Compound; System; Theory; Mean carbon-molybdenum bond length to the surface [angstrom]; Mean sulfur-molybdenum bond length to the surface [angstrom]; Average Bader partial charge of the largest surface-bound fragment of a molecule [e]; Dipole moment change per cell with respect to the uninhibited surface (positive end outward = positive) [e Å]
bare Mo(110) slab; inhibitor layer of thiophene (bound by thiophene → C4H4S*), A = 1.54 nm², θ = 0.7 molecules nm⁻²; r²SCAN+rVV10; 2.32; 2.50; -1.62; 0.34